Calculated properties

Task: estimate the r²SCAN result for the (001) surface of Fe4N3 (I4/mmm).
Answer: surface energy 1.11 J/m2

Q: What does r²SCAN give for the (10-10) facet of stumpflite (PtSb)?
A: The surface energy is 0.61 J/m2.

Q: What does r²SCAN give for the (011) facet of Ga27As25N2 (P1) (remark: may be polar)?
A: The surface energy is 0.89 J/m2.

Q: What does r²SCAN give for the (130) surface of Cd2SiO4 (Pnma)?
A: The surface energy is 0.96 J/m2.

Q: What does r²SCAN give for the (001) facet of ThB4O8 (Pnma)?
A: The surface energy is 0.98 J/m2.

Task: estimate the r²SCAN result for the (121) facet of olivine-type CaYGaO4.
Answer: surface energy 1.16 J/m2

Task: estimate the r²SCAN result for the (401) facet of Cu3Sb2Te3 (Pmmn).
Answer: surface energy 0.38 J/m2

Task: estimate the r2SCAN+rVV10 result for the (001) facet of Sm4(HO2)(SeO3)4(OH)3·4H2O (P1).
Answer: surface energy 0.29 J/m2

Q: What does r²SCAN give for the (11-20) facet of hexagonal Fe3Ge?
A: The surface energy is 1.81 J/m2.

Task: estimate the r²SCAN result for the (21-31) facet of Mo3NiSi4 (R3) (nonmagnetic calculation).
Answer: surface energy 2.06 J/m2

Task: estimate the r²SCAN result for the (110) surface of Sc2Hf2ZrN5 (I4/mmm).
Answer: surface energy 1.58 J/m2

Q: What does r²SCAN give for the (0001) facet of CuSc2Hf2N5 (R-3m)?
A: The surface energy is 1.42 J/m2.

Q: What does r²SCAN give for the (210) facet of CrAl2C2 (C2)?
A: The surface energy is 1.67 J/m2.

Q: What does r²SCAN give for the (0001) facet of LiAl2SbO6 (R3)?
A: The surface energy is 1.78 J/m2.

Q: What does r2SCAN+rVV10 give for the (211) surface of Tl4SeCl2 (I-42d)?
A: The surface energy is 0.30 J/m2.

Q: What does r2SCAN+rVV10 give for the (20-1) surface of Na2HgSe2 (C2/m)?
A: The surface energy is 0.30 J/m2.